First-principles data

PET-OMAD-S (machine-learned potential) predicts that RuIrGa2 (P4/mmm) has a cell volume per atom of 13.5 A^3/atom. DFT-PBEsol gives W5Cu (Cmmm) a cell volume per atom of 15.2 A^3/atom.